Calculated properties

| crystal | symmetry | method | result |
|---|---|---|---|
| KV5S8 | Cm, #8 | r2SCAN shifted to the HSE06 gap | refractive index at long wavelengths 3.27; electronic permittivity 10.7; refractive index at 589 nm 3.28; birefringence at long wavelengths 0.268; birefringence at 589 nm 0.598; onset of direct absorption at 1 per μm 1.43 eV |
| In5Bi | R32, #155 | DFT (r2SCAN) | absorption of a small sphere in water (400 to 700 nm) 5.0 μm²/μm³; absorption of a small sphere in water (700 to 1350 nm) 1.3 μm²/μm³ |
| NiPaIrO6 | P42nm, #102 | r2SCAN+U | electron density of states mass 15 m_e; effective density of conduction states at 300 K 1.5e+21 per cm³; distance to the next conduction band of its spin 0.00 eV; hole mass 3.9 m_e; hole density of states mass 10 m_e; effective density of valence states at 300 K 8.3e+20 per cm³ |
| LaBiSe3 | Cmcm, #63 | r2SCAN+rVV10 shifted to the HSE06 gap | calculated onset above band gap 0.30 eV; onset of direct absorption at 10 per μm 2.40 eV; direct absorption at 589 nm 5.4 per μm; efficiency of an ideal solar cell 0.5 μm thick by direct absorption 25.0 % |
| Ni6RhPt | P4/mmm | DFT (r2SCAN) | reflectance (450 nm) 70 %; reflectance (550 nm) 70 %; reflectance (633 nm) 70 %; reflectance (650 nm) 70 % |
| CaLaSn2 | Amm2, #38 | DFT (r2SCAN) | reflectance (450 nm) 49 %; reflectance (550 nm) 42 %; reflectance (633 nm) 44 %; reflectance (650 nm) 44 % |
| CuPtSbSe3 | P212121 | DFT (r2SCAN) | mean Bader basin volume (Cu) 14.5 Å³; mean Bader basin volume (Pt) 21.5 Å³; mean Bader basin volume (Sb) 24.1 Å³; mean Bader basin volume (Se) 24.7 Å³ |
| SrAu2(NH3)2 | C2/m, #12 | r2SCAN+rVV10 | energy of formation -0.39 eV/atom |